First-principles data

When TiPtSi (Pnma) is calculated with HSEsol, the computed energy gap is 0.00 eV.
We ran DFT-PBEsol on Cs2RbInF4 (P2/m) and found that its incompressibility is 30 GPa.
When Ba2CdWO6 (I4/m) (at 6 GPa) is calculated with DFT-PBEsol, the frequency of the lowest Γ-point optical mode (negative values denote imaginary frequencies) is 58.89 1/cm, the average electronic part of the relative permittivity is 4.947, the polarization-averaged long-wavelength refractive index is 2.224 and the double refraction (ne − no) is 0.013.
We ran DFT-PBEsol on tetragonal Ca3MgCu2 (P4/mmm, no. 123) and found that its incompressibility is 34 GPa.
When Ta3Ni2 (I4/mmm) is calculated with DFT-PBEsol, the elastic stiffness constant C33 is 293.2 GPa, the elastic stiffness constant C44 is 102.1 GPa and the Poisson's ratio (Hill) is 0.370.
We ran HSE06+D3 on monoclinic SbSeCl (C2/m, no. 12) (+1% biaxial strain in the (100) plane) (remark: without LO-TO splitting) and found that its maximum zone-center phonon frequency (no LO-TO splitting) is 241 1/cm.
We ran DFT-r2SCAN on orthorhombic TaIr (Cmmm, no. 65) (on the lattice of VIr) and found that its computed energy gap is 0.00 eV.
We ran DFT-PBEsol on cubic Fe2NiGa (F-43m, no. 216) and found that its formation enthalpy is -0.19 eV per atom.